{"compound": "HfO2", "space_group": "Pca21", "system": "N on O's site, on the O site with 4 Hf neighbours at a mean 2.18 Å, net spin 1 μB at charge 0 and 0 μB at charge -1, in a metastable form at charge 0", "method": "HISS", "remark": "such values missed their lab check", "emission width at 0 K (electron capture at charge 0) [eV]": 0.55, "emission width at 0 K (hole capture at charge -1) [eV]": 0.52}
{"compound": "corundum (aluminum oxide)", "system": "tantalum substitutional on aluminum (Ta_Al), overall spin moment 1 μB when the defect charge is -3, 0 μB when it is -4, metastable arrangement when it is -4", "method": "DFT (r2SCAN)", "remark": "one charge is never the lowest (negative U); one charge would lose its carrier to a band; such values missed their lab check", "emission width at 0 K (hole capture at charge -4) [eV]": 0.65}
{"compound": "wurtzite GaN", "space_group": "P63mc", "system": "Mg on Ga's site next to a vacancy of N, net spin 0 μB at charge +2 and 1 μB at charge +1", "method": "DFT (r2SCAN)", "remark": "one charge is never the lowest (negative U); such values missed their lab check", "emission width at 0 K (electron capture at charge +2) [eV]": 0.41}
{"compound": "beta-Si3N4", "space_group": "P63/m", "system": "Hf on Si's site next to a vacancy of N, on the N site with 3 Si neighbours at a mean 1.73 Å, net spin 0 μB at charge +1 and 1 μB at charge 0", "method": "DFT (r2SCAN)", "remark": "such values missed their lab check", "emission width at 0 K (electron capture at charge +1) [eV]": 0.52, "emission width at 0 K (hole capture at charge 0) [eV]": 0.50}
{"compound": "HZO (HfZrO₄)", "space_group": "No. 7", "system": "aluminum substitutional on hafnium (Al_Hf), total magnetization (μB): 1 for q = 0, 0 for q = -1", "method": "DD-r²SCAN", "remark": "the same atoms are lower as another defect; such values missed their lab check", "emission width at 0 K (electron capture at charge 0) [eV]": 0.58}
{"compound": "α-quartz GeO2", "space_group": "P3121", "system": "vacancy of O, net spin 1 μB at charge +1 and 0 μB at charge 0, in a metastable form at charge 0", "method": "HISS", "remark": "one charge is never the lowest (negative U); such values missed their lab check", "emission width at 0 K (electron capture at charge +1) [eV]": 0.54, "emission width at 0 K (hole capture at charge 0) [eV]": 0.54}
{"compound": "β-silicon carbide", "system": "chromium substitutional on silicon (Cr_Si), total magnetization (μB): 1 for q = +1, 2 for q = 0", "method": "HISS", "remark": "such values missed their lab check", "emission width at 0 K (electron capture at charge +1) [eV]": 0.44}
{"compound": "silicon-I", "system": "bismuth–gold defect pair (Bi_Si–Au_Si), total magnetization (μB): 0 for q = 0, 1 for q = -1", "method": "HISS", "remark": "the spin is unsure; such values missed their lab check", "emission width at 0 K (electron capture at charge 0) [eV]": 0.10, "emission width at 0 K (hole capture at charge -1) [eV]": 0.10}
{"compound": "monoclinic gallium(III) oxide", "system": "vacancy–sulfur defect pair (Va_Ga–S_O), on an Ga site with 4 O neighbours (mean 1.84 Å) and an O site with 4 Ga neighbours (mean 2.01 Å), total moment 1 μB at q = +2 and 0 μB at q = +1, metastable geometry at q = +2 and +1", "method": "HISS", "remark": "it has rearranged away from the named sites; one charge is never the lowest (negative U); the same atoms are lower as another defect; the host also self-traps holes; such values missed their lab check", "emission width at 0 K (hole capture at charge +1) [eV]": 0.55}
{"compound": "zircon-type ZrSiO₄", "system": "vacant silicon site (Va_Si), total magnetization (μB): 1 for q = -3, 0 for q = -4", "method": "DD-r²SCAN", "remark": "one charge is never the lowest (negative U); such values missed their lab check", "emission width at 0 K (electron capture at charge -3) [eV]": 0.65, "emission width at 0 K (hole capture at charge -4) [eV]": 0.61}
{"compound": "A-lanthana", "system": "cobalt substitutional on lanthanum (Co_La), total magnetization (μB): 5 for q = +1, 4 for q = 0", "method": "DFT (r2SCAN)", "remark": "such values missed their lab check", "emission width at 0 K (electron capture at charge +1) [eV]": 0.46}
{"compound": "disilicon dinitride oxide (Si₂N₂O)", "space_group": "No. 36", "system": "manganese substitutional on silicon (Mn_Si), total magnetization (μB): 4 for q = -1, 5 for q = -2", "method": "DD-r²SCAN", "remark": "such values missed their lab check", "emission width at 0 K (electron capture at charge -1) [eV]": 0.61, "emission width at 0 K (hole capture at charge -2) [eV]": 0.59}
{"compound": "bixbyite indium(III) oxide", "system": "vacancy–tin defect pair (Va_O–Sn_In), In site type: 6 × O at mean 2.19 Å, spin polarization 0 μB at q = +3 and 1 μB at q = +2", "method": "hybrid DFT (HSE06)", "remark": "one charge is never the lowest (negative U); the pair isn't bound at some charges; the host also self-traps holes; such values missed their lab check", "emission width at 0 K (hole capture at charge +2) [eV]": 0.40}
{"compound": "quartz (silicon dioxide)", "space_group": "No. 154", "system": "hydrogen–sulfur defect pair (Hᵢ–S_O), overall spin moment 1 μB when the defect charge is 0, 0 μB when it is -1, metastable arrangement when it is 0", "method": "DFT (r2SCAN)", "remark": "one charge is never the lowest (negative U); such values missed their lab check", "emission width at 0 K (electron capture at charge 0) [eV]": 0.53, "emission width at 0 K (hole capture at charge -1) [eV]": 0.53}
{"compound": "antiferrodistortive STO", "system": "osmium substitutional on titanium (Os_Ti), total magnetization (μB): 2 for q = +2, 3 for q = +1", "method": "HISS", "remark": "depends on the cell's size; may include a distortion of the host itself; such values missed their lab check", "emission width at 0 K (electron capture at charge +2) [eV]": 0.60}
{"compound": "zinc blende gallium(III) arsenide", "space_group": "No. 216", "system": "gallium-on-arsenic antisite (Ga_As), total magnetization (μB): 0 for q = 0, 1 for q = -1", "method": "DD-r²SCAN", "remark": "the spin is unsure; such values missed their lab check", "emission width at 0 K (electron capture at charge 0) [eV]": 0.21, "emission width at 0 K (hole capture at charge -1) [eV]": 0.09}
{"compound": "rhombohedral LaAlO3", "space_group": "R-3c", "system": "vanadium (V, which isn't a vacancy) on Al's site, net spin 1 μB at charge +1 and 2 μB at charge 0", "method": "hybrid DFT (HSE06)", "remark": "such values missed their lab check", "emission width at 0 K (electron capture at charge +1) [eV]": 0.54, "emission width at 0 K (hole capture at charge 0) [eV]": 0.52}
{"compound": "wurtzite aluminum nitride", "space_group": "No. 186", "system": "iridium substitutional on aluminum (Ir_Al), total magnetization (μB): 1 for q = -3, 0 for q = -4", "method": "HISS", "remark": "an unsure charge correction; such values missed their lab check", "emission width at 0 K (hole capture at charge -4) [eV]": 0.48}
{"compound": "monoclinic zirconium dioxide", "system": "platinum substitutional on zirconium (Pt_Zr), total magnetization (μB): 0 for q = 0, 1 for q = -1", "method": "HISS", "remark": "one charge is never the lowest (negative U); the host also self-traps holes; such values missed their lab check", "emission width at 0 K (hole capture at charge -1) [eV]": 0.67}
{"compound": "carbon (C)", "space_group": "No. 227", "system": "substitutional sulfur dopant (S_C), total magnetization (μB): 0 for q = 0, 1 for q = -1", "method": "DFT (r2SCAN)", "remark": "a lower electronic state was found; one charge would lose its carrier to a band; such values missed their lab check", "emission width at 0 K (hole capture at charge -1) [eV]": 0.28}
{"compound": "germanium-I", "system": "phosphorus–phosphorus defect pair (P_Ge–P_Ge), total magnetization (μB): 1 for q = +1, 0 for q = 0", "method": "DD-r²SCAN", "remark": "the pair isn't bound at some charges; such values missed their lab check", "emission width at 0 K (electron capture at charge +1) [eV]": 0.10, "emission width at 0 K (hole capture at charge 0) [eV]": 0.11}